{"compound": "bare W(110)", "system": "reaction CHO2* → CHO* + O* at a full inhibitor layer of HCOOH (bound by HCOOH → CHO2* + ½ H2; 7.4 per nm²), 1.48 nm² cell", "method": "transition-state theory on r2SCAN+rVV10", "remark": "this method missed its lab check on layers' densities and losses; a higher saddle may lie on the way; with estimated vibrations", "forward Arrhenius parameter lg(A/s⁻¹) at 250 °C": 13.1, "log10 of the forward reaction rate constant in s⁻¹, T = 250 °C": -2.8}
{"compound": "HfO2", "space_group": "Pca21", "system": "C on O's site next to Si on Hf's site, in its lowest form at each charge", "method": "DFT-r2SCAN", "remark": "not checked against measurements", "charge-state transition level (1+/2-) referenced to the VBM [eV]": 2.77, "pressure coefficient of ε(+1/-2) − E_V [meV/GPa]": 12, "pressure coefficient of E_C − ε(+1/-2) [meV/GPa]": -1}
{"compound": "electron-induced dipolar dissociation of gaseous MnBr2 into Br⁻ and MnBr⁺", "method": "ωB97M-V//ωB97X-D3(BJ)", "remark": "not checked against measurements", "minimum energy thermochemically required for the reaction at 0 K [eV]": 8.38}
{"compound": "α-quartz SiO2", "space_group": "P3221", "system": "Ge on Si's site next to interstitial O, charge +2, spin 1, about C1 symmetry, nucleus: Si with 4 O at 1.55 to 1.93 Å, 2.77 Å from the atom with the most spin", "method": "PBEsol on HSE06 geometries", "remark": "the isotropic part lacks core polarization", "isotropic part of the ²⁹Si hyperfine tensor [MHz]": -12.1, "²⁹Si anisotropic HFCC A_aniso (A∥ = A_iso + 2A_aniso) [MHz]": -2.63}